{"compound": "gas-phase conversion of SnCl4 to Sn(SiCl3)Cl3 via silylation by SiHCl3 with release of HCl", "method": "ωB97M-V//ωB97X-D3(BJ)", "remark": "not checked against measurements", "ΔH of reaction at 298 K [kJ mol⁻¹]": 50.5, "reaction Gibbs energy ΔrG at 100 °C and 1 bar [kJ mol⁻¹]": 54.3, "reaction Gibbs energy ΔrG at 200 °C and 1 bar [kJ mol⁻¹]": 56.4, "reaction Gibbs energy ΔrG at 300 °C and 1 bar [kJ mol⁻¹]": 58.5, "reaction Gibbs energy ΔrG at 400 °C and 1 bar [kJ mol⁻¹]": 60.8}